* alpha-AlCuBr₄ in P4̄2c, (101) slab, 15.0 Å thick film: r²SCAN VBM depth below vacuum 5.78 eV
* PtLa₂Se in R3̄m: DFT-LDA density of electronic states g(E) within roughly 0.4 eV on either side of the Fermi level 0.731 states/eV per atom
* RaCd2Sb2 in P-3m1, (11-20) surface, 12.0 Å film: HISS+SOC (remark: doubtful: it includes the strain energy of another functional's geometry) surface energy per unit area 0.45 J/m^2
* Tl₂Na₃Br₅ in C2/m, (100) slab, 18.9 Å thick film: DFT-LDA VBM depth below vacuum 6.34 eV